* a-Si3N4 slab terminated by NH2 (4.3 nm⁻²) and NH (4.3 nm⁻²), reaction N-H* + HfCl4 → N-HfCl3* + HCl at a full inhibitor layer of butanoic acid (bound by nPrCOOH + NH2* → C4H7O2* + NH3; 4.3 per nm²), 10 Pa gas pressure, 1.16 nm² cell: transition-state theory on rev-vdW-DF2//r2SCAN+rVV10 (remark: not checked against measurements; from a constrained structure, not a true saddle; its edge-sharing tetrahedra may be unusually reactive; one patch of a glass that a learned potential made; the slab has a lower form; the true top may be higher; with estimated vibrations) Arrhenius activation energy of the reaction from the adsorbed state (250 °C) 1.37 eV, log10 of the rate constant of the reaction from the adsorbed state in s⁻¹ (250 °C) -0.1, log10 of the reaction probability per collision (250 °C) -10.4
* copper incorporated on the aluminum sublattice at the Σ5 (310) symmetric tilt grain boundary about [001] in CsCl-type RuAl, GB solute coverage = 1.18 atoms nm⁻²: r2SCAN meta-GGA shortest Cu-Al distance 2.39 Å, shortest Cu-Ru distance 2.59 Å, Bader charge of the Cu solute -0.25 e, expansion normal to the boundary, relative to the clean one -0.02 Å
* solid Ir(C13H19)(cod) (C13H19 has SMILES C=C(C)[CH-]C1=CCC2CC1C2(C)C), P21 molecular crystal, primitive cell of 4 formula units: PBE0-D4//rev-vdW-DF2 (remark: the same calculation in rev-vdW-DF2 missed its lab check on differences between like compounds) static sublimation energy (no vibrations) 107.1 kJ/mol, sublimation enthalpy at 298 K (estimated as the static energy minus 2RT) 102.1 kJ/mol, D4 dispersion part of the static sublimation energy 127.9 kJ/mol
* rutile-based superlattice of TiO2 and ZrO2 layered parallel to the (100) plane, layers 5 and 1 cation planes thick, unstressed P2 cell, in the ideal rutile frame: r2SCAN+rVV10 (remark: this method missed its lab check; the rutile cell can't hold a distortion that may lower it; functionals disagree on how polar it is; the cell is polar, so this may be a frozen ferroelectric's response; undoped rutile TiO2 comes out much too soft) soft-mode frequency along a 136 cm-1, soft-mode frequency along b 136 cm-1, soft-mode frequency along c 84 cm-1, soft-mode share of the ionic permittivity along a 0.15, soft-mode share of the ionic permittivity along b 0.61, soft-mode share of the ionic permittivity along c 0.54